Computed values

Within DFT (PBEsol), Mn2Sc Laves phase is found to have a theoretical band gap of 0.00 eV. Within PET-OMat-S (machine-learned potential), CuNiCo3 (Imm2) (remark: without LO-TO splitting) is found to have a highest zone-center phonon frequency of 260 cm-1. Within GLLB-SC, 2H-SiC(10-10) (d_slab = 16.1 Å, hydrogen termination) is found to have a theoretical smallest direct gap of 4.546 eV. In experiments on bulk SiC (cubic, F-43m), the smallest direct gap is 6.0 eV (300 K). Within r2SCAN meta-GGA, a neutral N interstitial in YB6 (Pm-3m) (28-atom cell, Y-rich) is found to have a formation energy of 1.28 eV.